Compound	Theory	Surface energy σ [J/m2]
GdAlO3 perovskite (121)	DFT (r2SCAN)	1.58